DFT results

r2SCAN+rVV10//rev-vdW-DF2 run on reaction AlH2(Me-amd)* → AlH(Me-amd)* + H* on Ir(111), Me-amd: N,N'-dimethylacetamidinate (remark: the same calculation in rev-vdW-DF2 missed its lab check; a bond is so stretched that an adsorbate may be little more than its pieces) finished: E_a from the adsorbed reactant = 0.13 eV
scalar-relativistic Hartree-Fock run on an isolated pair of neutral C and Kr atoms, lowest electronic state found, spin-unrestricted (remark: unlike r2SCAN's) finished: excess of α over β electrons at an interatomic distance of 0.125 Å = 4, excess of α over β electrons at an interatomic distance of 0.15 Å = 4, excess of α over β electrons at an interatomic distance of 0.2 Å = 4, excess of α over β electrons at an interatomic distance of 0.25 Å = 4
PBE0-D3(BJ)/SMD//B3LYP-D4 run on aqueous cleavage of the Si-N bond of Si(OPO(OH)2)(OH)2-NHSiH3 (a cluster model of nitride in phosphoric acid) by HF2⁻, with 3 extra explicit water molecules and 1 M etchant, via an associative route (remark: this method missed its lab check; ωB97M-V's Si-N barriers are far below those from measured etch rates) finished: largest free energy barrier at 25 °C measured from the reactants or any preceding minimum = 31.8 kJ mol⁻¹, decadic logarithm of the Eyring–Polanyi rate per bond in s⁻¹ at 25 °C with etchant at 1 mol dm⁻³ = 7.2
ωB97M-V//PBE0-D3(BJ) run on gaseous Ni(CH2CHCH2)Cp finished: ground-state multiplicity = 1
transition-state theory on RPBE//r2SCAN+rVV10 run on hydroxylated hexagonal La2O3(0001), with 10.0 OH per nm², reaction O-H* + HfCl4 → O-HfCl3* + HCl (first ligand exchange), 1.20 nm² cell (remark: r2SCAN+rVV10 missed its lab check on barriers; a higher saddle may lie on the way; a lower path may exist; other bonds change too; the saddle may be that of another motion) finished: log10 k_ads→TS (k in s⁻¹) at 100 °C = -2.9, log10 k_ads→TS (k in s⁻¹) at 200 °C = 0.4, log10 k_ads→TS (k in s⁻¹) at 300 °C = 2.6, log10 k_ads→TS (k in s⁻¹) at 400 °C = 4.1
DFT (r2SCAN) run on an O vacancy in amorphous In-Ga-Zn oxide (In:Ga:Zn = 3:2:1), 174-atom sample no. 5 (remark: a learned potential made the glass; not checked against measurements) finished: E_mean over all locally relaxed O sites − E_min (lowest found), charge state +2 = 1.18 eV, spread (standard deviation) of the site energies over all O sites in charge state +2, each locally relaxed = 0.61 eV
scalar-relativistic CCSD(T) run on single gas-phase pair of neutral Cr and Pt atoms, lowest electronic state obtained, classical binary collision, repulsive part of the potential only, energy in the centre-of-mass frame (remark: not checked against measurements; less sure, as one determinant describes the pair poorly) finished: diffusion cross-section Q⁽¹⁾ at E = 100 eV = 4.13 Å², diffusion cross-section Q⁽¹⁾ at E = 300 eV = 2.70 Å², diffusion cross-section Q⁽¹⁾ at E = 1000 eV = 1.56 Å², diffusion cross-section Q⁽¹⁾ at E = 3000 eV = 0.860 Å²
DFT (r2SCAN) run on amorphous In-Ga-Zn-O (In:Ga:Zn = 1:3:2), O atom (bonded to 1 In, 1 Ga and 1 Zn; 3.84 Å from the defect) at an O vacancy (charge +2; the missing O was bonded to 1 In, 1 Ga and 1 Zn; nearest metals Zn at 1.7 Å, Ga at 2.0 Å, In at 2.3 Å, Ga at 2.6 Å and Ga at 2.8 Å) (remark: not checked against measurements; a learned potential made the glass; without the cell's charged background, about 0.2 eV higher per unit of positive charge; with the core hole its sign may differ) finished: initial-state O 1s binding energy relative to the average for oxygen in the defect-free film = 0.54 eV, initial-state chemical shift of the O 1s XPS binding energy from the same atom's defect-free value = 0.81 eV